Y8C3N (space group R-3m, rhombohedral), neutral Y vacancy defect (next to 2 C and 1 N), 24-atom host supercell, chemical potentials taken from the elemental phases by optB86b-vdW (remark: doubtful: it includes the strain energy of another functional's geometry) -> ΔE_f 3.41 eV
Al8Ge (space group I4/mmm, tetragonal), neutral Al vacancy defect (next to 10 Al and 2 Ge), Ge-rich limit, 27-atom supercell by r2SCAN meta-GGA (remark: doubtful) -> ΔE_f 0.55 eV
Mo3Zr3N4 (space group R32, rhombohedral), neutral interstitial N, 40-atom host supercell, chemical potentials taken from the elemental phases by MS-PBEl (remark: doubtful: it includes the strain energy of another functional's geometry) -> ΔE_f -0.40 eV
AlTa (space group P6_3/mmc, hexagonal), neutral Ta vacancy defect, Ta-rich limit, 36-atom supercell by DFT (PBEsol) -> ΔE_f 3.35 eV
Ga5ZnAg6 (space group C2/m, monoclinic), neutral Ga vacancy defect (next to 6 Ag, 5 Ga and 1 Zn), 36-atom host supercell, chemical potentials taken from the elemental phases by r2SCAN meta-GGA -> ΔE_f 0.35 eV
Zn8ScMg3 (space group P3m1, trigonal), neutral Sc on the Mg site (next to 1 Mg, 3 Sc and 12 Zn), 36-atom host supercell, chemical potentials taken from the elemental phases by HSE06 hybrid DFT (remark: doubtful: it includes the strain energy of another functional's geometry) -> ΔE_f -0.84 eV
MgCd2ZnO4 (space group P2/m), neutral Cd-on-Mg antisite, 32-atom cell, from the pure elements by HSE06 hybrid DFT (remark: doubtful: it includes the strain energy of another functional's geometry) -> ΔE_f 3.64 eV
ZnCa2BaSe4 (space group Cmcm, orthorhombic), neutral Zn vacancy defect, 32-atom host supercell, chemical potentials taken from the elemental phases by HSE06 hybrid DFT (remark: doubtful: it includes the strain energy of another functional's geometry) -> ΔE_f 4.20 eV
Ir3Ni (space group P-6m2), neutral Ni-on-Ir antisite (next to 9 Ir and 3 Ni), 36-atom cell, Ir-rich by SevenNet-0 (machine-learned potential) -> ΔE_f 0.00 eV
Ag2Au9Sr3 (space group C2/m, monoclinic), neutral Ag on the Au site (8-fold site), 28-atom host supercell, chemical potentials taken from the elemental phases by DFT (PBEsol) -> ΔE_f 0.27 eV
ZnTe (zinc telluride) (space group P-3m1, trigonal), neutral interstitial Zn, Zn-rich limit, 36-atom supercell by r²SCAN+D3(BJ) (remark: doubtful) -> ΔE_f 1.73 eV
Al2Ga2NP3 (space group R3m, rhombohedral), neutral P vacancy defect (next to 3 Al and 1 Ga), 32-atom host supercell, chemical potentials taken from the elemental phases by DFT (PBEsol) -> ΔE_f 3.13 eV
MoV8Hf3 (space group Cm, monoclinic), neutral Hf vacancy defect (next to 3 Hf, 1 Mo and 12 V), 36-atom host supercell, chemical potentials taken from the elemental phases by r²SCAN+SOC (remark: doubtful: it includes the strain energy of another functional's geometry) -> ΔE_f 4.20 eV
ZnRhY6 (space group C2/m, monoclinic), neutral Rh vacancy defect, 32-atom host supercell, chemical potentials taken from the elemental phases by HSE06 hybrid DFT (remark: doubtful: it includes the strain energy of another functional's geometry) -> ΔE_f 2.54 eV
Ti5Pt3Ni2Ge5 (space group C2), neutral Ti vacancy (site 3 of 3), 30-atom cell, from the pure elements by PET-OMat-S (machine-learned potential) -> ΔE_f 3.62 eV
Zn3CdCsAs3 (space group Pmm2, orthorhombic), neutral Zn vacancy defect (site 3 of 3), 32-atom host supercell, chemical potentials taken from the elemental phases by HSE06 hybrid DFT (remark: doubtful: it includes the strain energy of another functional's geometry) -> ΔE_f 1.79 eV
Co2PtNi (space group P4/mmm), neutral Co vacancy, 32-atom cell, from the pure elements by DFT (PBEsol) -> ΔE_f 1.57 eV
AlGa2N2P (space group P3m1, trigonal), neutral Ga vacancy defect (next to 1 N), 24-atom host supercell, chemical potentials taken from the elemental phases by TPSS (remark: doubtful: it includes the strain energy of another functional's geometry) -> ΔE_f 0.74 eV
PtSTe (space group C2/m, monoclinic), neutral Pt vacancy defect, 36-atom host supercell, chemical potentials taken from the elemental phases by MACE-MPA-0 (machine-learned potential) (remark: doubtful: it includes the strain energy of another functional's geometry) -> ΔE_f 2.21 eV
Cd2Mg2S3Se (space group Cmmm, orthorhombic), neutral S vacancy defect (next to 4 Cd and 2 Mg), 32-atom host supercell, chemical potentials taken from the elemental phases by r²SCAN+D3(BJ)-ATM -> ΔE_f 3.06 eV
PdZr3Hf3Sb2 (space group P31m, trigonal), neutral Pd on the Sb site, 27-atom host supercell, chemical potentials taken from the elemental phases by HSE06 hybrid DFT (remark: doubtful: it includes the strain energy of another functional's geometry) -> ΔE_f 1.86 eV
Pd3AgCu2 (space group P4/mmm), neutral Cu-on-Pd antisite (8-fold site), 24-atom cell, from the pure elements by r²SCAN+D3(BJ) -> ΔE_f 0.00 eV
Pt5Ti5Ge2Si3 (space group Imm2, orthorhombic), neutral Ti vacancy defect (site 1 of 3), 30-atom host supercell, chemical potentials taken from the elemental phases by r2SCAN meta-GGA -> ΔE_f 4.74 eV
Au4In2Sb (space group P21/m), neutral In interstitial, 28-atom cell, from the pure elements by SevenNet-0 (machine-learned potential) -> ΔE_f 0.79 eV